compound; space group; system; theory; result
O₃PdS; #11; -; hybrid DFT (HSE06); calculated least direct gap 2.71 eV
(013)-oriented orthorhombic B₃Ni₄ surface; -; spin polarization neglected; DFT (r2SCAN); work function 5.15 eV